Cu(111) (clean surface), O atom (bonded to Ru, and to 3 Cu of the surface; one of 3 alike) of intact adsorbed RuO4, surface coverage 1.14 nm⁻² / PBEsol ΔSCF on r2SCAN+rVV10 geometries (remark: its lab check passed, but had no case like this) / oxygen 1s electron binding energy below the Fermi level after calibration against a single experimental peak: 530.04 eV
fourth transition state in the aqueous cleavage of the Si-O bond of Si(OH)F2-OSiH3 (a cluster model of SiO2) by HF2⁻, 2 further explicit waters, etchant at 1 mol/L, associative path; at this point: Si-O breaks / ωB97M-V/SMD//B3LYP-D4 / Wiberg bond index of the Si–O bond to the leaving group: 0.07 / q_IAO(central Si): 2.03 e / IAO partial charge of the leaving oxygen atom: -0.91 e
alpha-Al₂O₃ (R3̄c, no. 167), point defect Ruᵢ, N↑ − N↓ equivalent to 0 μB at q = +2 and 1 μB at q = +1 / DD-r2SCAN (remark: such values missed their lab check) / full width at half maximum of the emission band at 0 K for hole capture at charge +1: 0.85 eV
non-crystalline In-Ga oxide of metal composition In:Ga = 3:1, O atom (of a hydroxyl; neighbours Ga at 1.92 Å (which has 5 O), In at 2.14 Å (6 O), In at 2.25 Å (6 O); H at 1.021 Å; 1.02 Å from the defect) at interstitial H (charge +1; as a hydroxyl; nearest metals Ga at 2.4 Å, In at 2.5 Å, Ga at 2.5 Å, In at 2.5 Å and In at 2.6 Å) / LAK ΔSCF on r2SCAN geometries (remark: a learned potential made the glass; the structure isn't a minimum in HSE06; without the cell's charged background, about 0.2 eV higher per unit of positive charge) / O 1s XPS binding energy shift vs. the mean over O atoms in the defect-free film: 1.39 eV
gaseous GeH2(OH), name: dihydrido(hydroxo)germanium / ωB97X-D3(BJ) / zero point energy (ZPE): 0.757 eV / lowest harmonic vibrational wavenumber: 306 1/cm / highest normal-mode frequency (harmonic): 3897 1/cm
amorphous Ga2O3, Ga atom (bonded to 4 O; 3.55 Å from the defect) at an O vacancy holding one H (charge -1; as H on metal; the missing O was bonded to 4 Ga; nearest metals Ga at 1.9 Å, Ga at 2.1 Å, Ga at 2.2 Å, Ga at 2.3 Å and Ga at 3.2 Å) / LAK on r2SCAN geometries (remark: such values missed their lab check; a learned potential made the glass; metals trap two of the electrons, and in HSE06 such forms are almost never as stable as charge +1) / ⁷¹Ga quadrupole coupling constant (C_Q): -17.9 MHz
the gas-phase addition MoO2I2 + CH3OH → MoO(CH3O)(OH)I2 / PBE0-D3(BJ)//ωB97X-D3(BJ) (remark: not checked against measurements) / singlet TS enthalpy relative to isolated reactants (T = 298 K): 59.8 kJ/mol
interstitial Al in amorphous Na₂Si₂O₅, charge state q = +1, lowest-energy site per supercell, averaged over supercells / r²SCAN (remark: a learned potential made the glass; charge or spin leaves the guest in some cells) / net Bader charge of Al: 2.56 e / total magnetisation: 0 μB
otherwise H-terminated 4H-SiC(0001) with bilayer steps, reaction Al(CH3)3(g) → Al(CH3)2* + CH3* (dissociative adsorption) at two neighbouring atoms of a step's edge (bare C and bare C), A = 2.62 nm² per surface cell / transition-state theory on r2SCAN+rVV10 (remark: this method missed its lab check on barriers; a barrierless path may exist; a lower path may exist; a spin crossing wasn't calculated; its electronic state is in doubt) / log10 of the rate constant in s⁻¹ from the adsorbed state at 1100 °C: 8.0 / log10 of the rate constant in s⁻¹ from the adsorbed state at 1350 °C: 8.7 / log10 of the rate constant in s⁻¹ from the adsorbed state at 1600 °C: 9.1
cubic GaP, interstitial Al diffusion, path: the lowest for long-range travel, charge +3 / GGA-PBEsol (remark: not checked against measurements) / E_mig: 1.07 eV / migration volume (positive if pressure raises the barrier): 1.3 Å3 / slope of migration energy vs. tensile biaxial strain in the (001) plane: -7 meV/% / minimum strain derivative of the migration barrier over orientations, uniaxial stress along [110] (tensile strain positive): -11 meV/% / largest (most positive) strain coefficient of the migration energy among orientations, under uniaxial tension along [110]: 4 meV/%
Cs single atom + 21.8° 5/7 tilt GB (B-B bonds) in free-standing h-BN monolayer, transition-state structure for through-plane migration across the sheet / r2SCAN+rVV10 / z coordinate relative to the sheet's mid-plane: -0.21 Å / net Bader charge of Cs: 0.79 e / local magnetic moment on the Cs atom from Hirshfeld partitioning: 0.11 μB / total magnetisation: 1 μB / r_min(Cs–B): 2.49 Å / r_min(Cs–N): 2.58 Å
non-crystalline In-Ga oxide of metal composition In:Ga = 1:5, 11 non-hydroxyl O atoms (those within 4 Å of the defect) at interstitial H (charge -1; as a hydroxyl; nearest metals Ga at 2.4 Å, Ga at 2.4 Å, In at 2.5 Å, In at 2.6 Å and Ga at 3.0 Å) / r²SCAN (remark: not checked against measurements; a learned potential made the glass; metals trap two of the electrons, and in HSE06 such forms are almost never as stable as charge +1; without the cell's charged background, about 0.2 eV higher per unit of positive charge) / mean initial-state chemical shift in O 1s binding energy with respect to the same sites in the defect-free host: -0.18 eV
amorphous In-Zn oxide (In:Zn = 2:1), O atom (bonded to 4 In; 2.88 Å from the defect) at an O vacancy (charge 0; the missing O was bonded to 3 In; nearest metals In at 1.7 Å, In at 1.8 Å, In at 2.8 Å, In at 3.3 Å and In at 3.7 Å) / LAK on r2SCAN geometries (remark: such values missed their lab check; a learned potential made the glass) / ¹⁷O quadrupole coupling C_Q (eQV_zz/h): -1.04 MHz
amorphous mixed oxide of indium, gallium and zinc in the atomic proportions 1:1:2, O atom (bonded to 1 In and 2 Ga; 3.59 Å from the defect) at interstitial H (charge -1; as H on metal; nearest metals Zn at 1.7 Å, Ga at 1.7 Å, Zn at 2.9 Å, Zn at 3.0 Å and In at 3.3 Å) / r²SCAN (remark: such values missed their lab check; a learned potential made the glass; usually not the lowest form at this charge; includes a lasting rearrangement of the glass; the sign means little, as η is near 1) / ¹⁷O quadrupole coupling C_Q (eQV_zz/h): 3.89 MHz / asymmetry parameter of the nuclear quadrupole interaction: 0.95
Pt₂Te₃ (R3̄m, no. 166), geometry optimized at the r²SCAN level / HSE06 (remark: without dispersion, so weakly bound layers or chains may lie too far apart) / ρ₀λ product along a (constant mean free path approximation): 23.9 ×10⁻¹⁶ Ω m² / ρλ along the c axis at constant λ: 99.8 ×10⁻¹⁶ Ω m² / ρλ product (constant mean free path, from the direction-averaged conductivity): 32.0 ×10⁻¹⁶ Ω m²
interstitial H in non-crystalline InGaZnO₄, EF at the CBM, referenced to ½H₂ / HSE06 (remark: a learned potential made the glass; not checked against measurements) / σ(E_f) over sites, q = +1: 0.24 eV / standard deviation of E_form across sites for q = -1 (only the hydride included at q = -1): 0.31 eV
the gas-phase reaction AuMe(PMe3) → AuMe + PMe3 / PBE0-D3(BJ) (remark: this method missed its lab check) / bond dissociation energy at 298 K (as an enthalpy): 196.8 kJ/mol / entropy change of the reaction at 298 K and 1 bar: 147 J/(mol K)
an O vacancy in amorphous Ga-Zn oxide (Ga:Zn = 2:1), 168-atom sample no. 1, Fermi level at the conduction band minimum, against ½O2 / HISS (remark: a learned potential made the glass; not checked against measurements) / formation energy of the most stable site plus percolation barrier for migration, charge +2: 6.25 eV
reaction O2* → 2 O* on Ru(0001) precovered with 1.3 chd per nm², 1.59 nm² cell, chd: 1,3-cyclohexadiene / harmonic transition-state theory on optB88-vdW//rev-vdW-DF2 (remark: the same calculation in rev-vdW-DF2 missed its lab check on clean surfaces' barriers; the search may have missed a lower arrangement of the layer; the saddle is mainly another motion than the bond's breaking) / log10 of the reverse rate constant in s⁻¹ at 300 °C, per site at unit coverages: -19.1
Ir(111)/wz-ZnO(0001)/Ir(111) heterostructure under short-circuit conditions, 8 cation layers thick, fcc Ir strained to match the film, abrupt interfaces, single domain / r2SCAN+rVV10 (remark: not checked against measurements; carriers spilled into the film in r2SCAN+rVV10, so barriers and fields reflect a pinned band edge, not the interface) / zero-field OOP polarization of the mid-film geometry (layered-hexagonal ref.): 87.7 μC/cm² / electric displacement field (D) at the film midplane: 90.0 μC/cm²
interstitial C in the Pd(111) subsurface, C: 1.7 at./nm², strongest-binding site ≤ 2.15 Å deep / rev-vdW-DF2 / frozen-host frequency of the lowest-lying of the three vibrational modes of the carbon atom: 485 1/cm / C vibrational frequency (second highest of three modes, frozen lattice): 488 1/cm / highest of the three vibrational frequencies of C (host atoms fixed): 506 1/cm
non-crystalline In-Ga oxide of metal composition In:Ga = 1:2, O atom (bonded to 1 In and 2 Ga at 1.80 to 2.13 Å), undefected host, quenched structure no. 2 / r²SCAN (remark: such values missed their lab check; a learned potential made the glass) / ¹⁷O quadrupole coupling C_Q (eQV_zz/h): 5.93 MHz / asymmetry parameter of the nuclear quadrupole interaction: 0.62
gas-phase reaction MoOBr4 → MoBr4 + O / PBE0-D3(BJ) (remark: not checked against measurements) / ΔHr(T = 298 K): 427.1 kJ/mol / ΔrS(298 K, 1 bar): 144 J/(mol K)
Si* on Si-terminated Mo₃Si(110), in-plane cell area 1.35 nm² / rev-vdW-DF2 (remark: not checked against measurements; at best metastable in rev-vdW-DF2) / average formation energy per adsorbed species at 20.7 per square nanometre, relative to SiH₄ and H₂ in the gas phase: -0.07 eV
HfZrO4 (Pc), vacancy of O next to a vacancy of Zr, polar orthorhombic phase, Hf and Zr in alternate (001) planes, charge -3, spin 1/2, on the O site with 1 Hf and 2 Zr at a mean 2.11 Å, about C1 symmetry, nucleus: Zr with 6 O at 2.00 to 2.28 Å, with the most spin / DD-PBE0 on HSE06 geometries / CQ(⁹¹Zr): -36.4 MHz / local spin population from Voronoi analysis: 0.296 electrons
bixbyite In2O3 (Ia-3), F on O's site next to interstitial F, charge +1, spin 1/2, about C1 symmetry, nucleus: In with 6 O at 2.11 to 2.21 Å, 4.52 Å from the atom with the most spin / r2SCAN on HSE06 geometries (remark: the isotropic part lacks core polarization) / isotropic part of the ¹¹⁵In hyperfine interaction: -192 MHz / anisotropic ¹¹⁵In hyperfine interaction constant b (A∥ = a + 2b): 4.64 MHz
a (100) superlattice of anatase TiO2 and GeO2, 1 and 1 cation planes in turn, stress-free / GGA-PBEsol (remark: not checked against measurements) / energy relative to 0.5 anatase TiO2 + 0.5 rutile GeO2: 134.7 meV per formula unit
reaction of [Cd(H₂O)₇]²⁺ with H₂PO₄⁻ in water to give [Cd(H₂PO₄)(H₂O)₅]⁺ and 2 H₂O, ligand, in any protonation state: phosphate / ωB97M-V/C-PCM//B3LYP-D4 with no outer waters (remark: the same calculation in ωB97M-V/SMD missed its lab check) / log10 of the association constant at 25 °C: 8.5
amorphous In-Ga-Zn oxide (In:Ga:Zn = 5:1:6), O atom (bonded to 3 In and 1 Zn at 1.96 to 2.54 Å), defect-free, quenched sample 2 / HSE06 on r2SCAN geometries (remark: such values missed their lab check; a learned potential made the glass) / ¹⁷O quadrupole coupling C_Q (eQV_zz/h): -2.79 MHz
gas-phase silylation reaction GeH₄ + Si₂H₆ → GeH₃SiH₃ + SiH₄ / PBE0-D3(BJ)//ωB97X-D3(BJ) (remark: not checked against measurements) / ΔHr(T = 298 K): -11.4 kJ/mol
gas-phase ligand-exchange reaction IrCl(CO)₃ + Zn(C₂H₅)₂ → Ir(C₂H₅)(CO)₃ + Zn(C₂H₅)Cl / transition-state theory with Eckart tunneling on ωB97M-V//ωB97X-D3(BJ) (remark: not checked against measurements; overstated, as the saddle lies below the reactants) / base-10 logarithm of the high-pressure-limit probability of reaction per collision at 100 °C: -5.1 / base-10 logarithm of the high-pressure-limit probability of reaction per collision at 200 °C: -5.4 / base-10 logarithm of the high-pressure-limit probability of reaction per collision at 300 °C: -5.7 / base-10 logarithm of the high-pressure-limit probability of reaction per collision at 400 °C: -5.8
amorphous Ga-Zn oxide (Ga:Zn = 5:1), Ga atom (bonded to 4 O; 2.36 Å from the defect) at interstitial H (charge +1; as a hydroxyl; nearest metals Ga at 2.4 Å, Ga at 2.6 Å, Ga at 2.6 Å, Ga at 2.8 Å and Ga at 3.4 Å) / r²SCAN (remark: such values missed their lab check; a learned potential made the glass; includes a lasting rearrangement of the glass) / ⁷¹Ga quadrupole coupling constant (C_Q): -18.2 MHz / asymmetry parameter of the nuclear quadrupole interaction: 0.69